DFT results

formula, space group, system, method, remark, result
MgCuAs, No. 129, Mg-on-Cu antisite (Mg_Cu), hybrid DFT (HSE06), further charges may be stable, (+1/0) CTL above the VBM 0.22 eV; donor ionization energy (+1/0) 0.01 eV
CaCdSn2Se4, No. 10, "substitutional F on the Se site (F_Se), 2n site at (0.25, 0.5, 0.24), growth conditions most favorable to the defect", r2SCAN+rVV10 with HSE06 band edges, -, defect formation energy with EF halfway between the VBM and CBM 0.71 eV
Ba2LaTaO6, No. 14, substitutional W on the Ta site (W_Ta), hybrid DFT (HSE06), -, (+1/0) CTL above the VBM 3.74 eV; donor ionization energy (+1/0) 1.35 eV; acceptor ionization energy (0/-1) 4.28 eV; (0/-1) CTL below the CBM 0.81 eV; (-1/-2) CTL above the VBM 4.70 eV; (-1/-2) CTL below the CBM 0.40 eV
SrMoSiO5 (11-1) surface, No. 15, "top layer Sr, then O and, on the other side, top layer O, then Mo", r2SCAN+U, -, γ_avg 1.23 J/m2; lowest empty surface level below the bottom of the conduction band 0.25 eV; mean direction-averaged surface stress (tensile positive) 0.2 N/m
NbV3O8, No. 8, -, r2SCAN+U, -, V/N 12.2 Å^3/atom
AgBS2, R3c, "S vacancy, site 18b at 0.04 0.25 0.64", r2SCAN with HSE06 band edges, -, zero-phonon line energy E_ZPL for capture of a hole by the defect with charge -1 2.47 eV; relaxation energy for hole capture in charge state -1 0.27 eV; mean energy of the phonons coupled to hole capture by a centre of charge -1 53 meV; classical activation barrier to radiationless hole capture at a centre of charge -1 4.48 eV; peak emission energy Eem for hole capture at charge -1 (if radiative) 2.20 eV; 300 K emission peak width (FWHM) for capture of a VBM hole by the -1 charge state 0.32 eV
Ta2V0.5Co0.5O6, No. 136, random-alloy phase, r2SCAN+U, -, average first-neighbour V–O interatomic distance 2.12 angstrom; average first-neighbour Co–O interatomic distance 2.12 angstrom
Y3InN (110) surface, No. 221, "top layer a half-occupied layer of Y, then YInN", DFT (r2SCAN), -, vacuum work function 2.71 eV
Sc2S3, No. 70, "pair of S_Sc and Sc_S antisite defects, charge: 0", DFT (r2SCAN), "ends as another defect, in which an exchanged atom lies far from the site that it was given", energy cost of swapping two nearby atoms 6.69 eV
WOF4, No. 79, O-site vacancy (V_O), r2SCAN+rVV10 with HSE06 band edges, further charges may be stable, no. of unpaired electrons for defect charge +2 0.00; no. of unpaired electrons for defect charge +1 1
La2(SeO3)3, No. 62, "La-site vacancy (V_La), in the growth limit that most favours this defect", r2SCAN with HSE06 band edges, further charges may be stable, defect formation energy with EF halfway between the VBM and CBM 1.30 eV
FeCoB (111) surface, No. 69, "top layer Fe, then B", DFT (r2SCAN), -, "shift of the outer Fe atoms toward the vacuum, relative to the slab midplane -0.03 angstrom"